Crystal; Symmetry; Case; Functional; Result
Ni2CaAs2; I4/mmm, #139; -; r2SCAN meta-GGA; electrical resistivity of a square nanowire 8 nm wide at 300 K (r2SCAN) 25.5 uOhm cm
(310) Al6ZnSi2 surface; C2/m, #12; -; r2SCAN+rVV10; electron work function 4.18 eV
SnThN; P4/nmm, #129; -; r2SCAN+rVV10; magnetic moment per atom 0.00 μB/atom
WCaN2; P63/mmc, #194; temperature: 300; r2SCAN meta-GGA; lattice thermal conductivity along the c axis at 300 K (BTE, r2SCAN) 24.54 W/mK